Computed values

[GAM] NaLiTe in Pnma, orthorhombic, (010) face, 6.8-Å-thick slab: electron affinity = 2.80 eV
[DFT-PBEsol] wolframite-type scandium tantalate, Cr dopant on a Sc site (Cr_Sc), 1-in-4 replacement: substitution energy = 4.67 eV
[EAM (force field)] Ag3Au5Al6 in Amm2: volume = 17.4 Å³/atom
[r2SCAN50] zeta-niobia, Zn dopant on a Nb site (Zn_Nb), 1-in-8 replacement (remark: doubtful): calculated widest gap near the Fermi level = 5.224 eV; vs measured: undoped Nb2O5 (phase not stated): band gap 3.4 eV (approximate)
[DFT-r2SCAN] Ti2HfCN2 in P-3m1, trigonal, Zr dopant on a Hf site (Zr_Hf), with 12.5% zirconium: density of states within about 0.4 eV of the Fermi level = 0.329 states/eV per atom
[DFT-r2SCAN] RbKSn2Bi2 in P3m1, trigonal, neutral vacancy on the Bi sublattice (V_Bi) (site 1 of 2), relative to the pure elements, supercell of 24 atoms (remark: doubtful): defect formation energy = 2.00 eV
[DFT-PBEsol] Au5Sn in R32, Sb substituting for Au (next to 9 Au and 3 Sn), 1 in 20 (remark: doubtful): substitution energy = 0.56 eV
[DFT-HSE06] Hf3Zr9Mo3C13F2 in P1, close pair: density of states within about 0.4 eV of the Fermi level = 0.266 states/eV per atom
[DFT-r2SCAN] YIr3 in C2/m, monoclinic, (100) face, 4.3-Å-thick slab: surface energy = 2.12 J/m2
[r2SCAN+SOC] MoIr3 in P6_3/mmc, hexagonal: density of states within about 0.2 eV of the Fermi level = 0.586 states/eV per atom
[r2SCAN+D3(BJ)] GaSF in R3m: lattice constant a = 3.630 Å, lattice constant c = 15.00 Å, density = 3.516 g/cm³, mean distance to the nearest neighbour = 1.934 Å, mean spacing of the layers = 4.999 Å
[DFT-HSE06] WRh5 in P-62m, hexagonal, neutral vacancy on the Rh sublattice (V_Rh) (next to 9 Rh and 3 W), 36-atom supercell: density of states within about 0.4 eV of the Fermi level = 0.718 states/eV per atom